First-principles data

53.4La$_{2}$O$_{3}$-19Al$_{2}$O$_{3}$-27.6SiO$_{2}$ glass (mol%) / a learned potential / density: 5.117 g/cm³ / number density: 65.261 atoms/nm³ / mean coordination of the cations: 5.896
amorphous Si79Al11Zn10 oxide / r²SCAN+rVV10 (remark: a learned potential made the glass; the cells have voids) / density: 2.48 g/cm³
Sb$_{33}$Ge$_{27}$Te$_{40}$ glass / r²SCAN+rVV10 (remark: a learned potential made the glass) / density: 5.740 g/cm³ / Young's modulus: 28.505 GPa / mean coordination: 2.973 / mean bond length: 2.765 Å / formation energy: 0.070 eV/atom
As$_{5}$Te$_{50}$Se$_{45}$ glass / r²SCAN+rVV10 (remark: a learned potential made the glass) / density: 5.17 g/cm³
Sb$_{17}$Te$_{51}$Se$_{32}$ glass / r²SCAN+rVV10 (remark: a learned potential made the glass) / density: 5.477 g/cm³ / Young's modulus: 19.634 GPa / mean coordination: 2.437 / mean bond length: 2.742 Å / formation energy: 0.006 eV/atom
Si$_{29}$In$_{17}$Te$_{54}$ glass / r²SCAN+rVV10 (remark: a learned potential made the glass) / density: 4.813 g/cm³ / Young's modulus: 24.257 GPa / mean coordination: 2.917 / mean bond length: 2.639 Å / formation energy: -0.086 eV/atom
amorphous As27Ge7Se56.1Te9.9 / a learned potential / density: 4.348 g/cm³ / number density: 31.836 atoms/nm³ / mean coordination: 2.423
amorphous Si40Ge7Te53 / r²SCAN+rVV10 (remark: a learned potential made the glass) / density: 4.257 g/cm³ / Young's modulus: 24.494 GPa / mean coordination: 2.940 / mean bond length: 2.507 Å / formation energy: 0.050 eV/atom